With ωB97M-V/SMD//B3LYP-D4, we obtain for the aqueous cleavage of the Si-Ge bond of SiF3-Ge(GeH3)3 (a cluster model of SiGe) by F⁻ (3 further explicit waters, etchant at 1 mol/L, associative path) (remark: this method missed its lab check) a Gibbs free energy of INT4 relative to the separated reactants (bond broken, new group on the centre) at 25 °C of -3.4 kJ/mol, a ΔG(TS5) vs. separated reactants (H transfer, 25 °C) of -0.7 kJ/mol and a G_rel of the product complex (25 °C, reference: infinitely separated reactants) of -107.0 kJ/mol.
Calculations on the gas-phase reaction CH2CCHCHCHCCH → CHCCHCHCHCCH + H with rev-vdW-DF2//PBE0-D3(BJ) yield a ΔH_298K of reaction of 340.0 kJ/mol.
Calculations on an ordered monolayer of the amine C6H7N (R-NH2 → RNH2*, R = phenyl) on bare Rh(111) (4.02 molecules per nm², 2 per cell) with rev-vdW-DF2 yield a number of adsorbate–surface bonds averaged over the molecules of 1 per molecule and an average N(molecule)–Rh(surface) bond distance of 2.19 Å.
With r²SCAN+rVV10, we obtain for the etch step *CoF + *F → CoF2(g) (the Co is an adatom, and takes F from the terrace) on Co(0001) at a terrace loading of 1.2 F/nm² (0.84 nm² supercell) (remark: not checked against measurements; the initial surface has a lower form; the open-shell product is less sure) a ΔE_rxn including desorption of the products of 2.77 eV.